LAK with a full core hole on r2SCAN geometries predicts that an O atom (of a hydroxyl; neighbours Zn at 1.97 Å (which has 5 O), Zn at 2.05 Å (5 O), Zn at 2.09 Å (5 O); H at 0.969 Å; 0.97 Å from the defect) at interstitial H (charge +1; as a hydroxyl; nearest metals Zn at 2.4 Å, Zn at 2.5 Å, Zn at 2.5 Å, Zn at 2.6 Å and Zn at 2.6 Å) in In-Zn-O in the amorphous phase (In:Zn at. ratio 1:5) (spectrum broadened by 1 eV, photon energies calibrated using the experimental ZnO peak) (remark: such values missed their lab check; a learned potential made the glass; includes a lasting rearrangement of the glass) has an E_onset (O K-edge, σ = 0.25 Mb) of 533.38 eV, an absorption-weighted mean photon energy ⟨E⟩ at the O K edge from 528 to 548 eV of 539.61 eV and an O K-edge NEXAFS peak energy (sole peak) of 538.8 eV.